DFT results

initially bare α-Al2O3(0001), after adsorbing 10.2 HBr per nm², 1.37 nm² cell
functional: r2SCAN+rVV10
remark: a rebuilt layer, which a real surface needn't reach; from a provisional projection
mean Br-Al ICOHP (added Br bonded to 1 Al): -6.06 eV
mean Br-Al bond order ICOBI (added Br bonded to 1 Al): 0.81

rutile TiO2 with 1 Al for Ti and 1 Ta for Ti in 8 formula units, lowest arrangement found, (110) film clamped to the lattice of RuO2, space group Cm
functional: HSE06 on r2SCAN+rVV10 geometries
remark: not checked against measurements; for one orientation of the dopants
theoretical band gap: 3.6 eV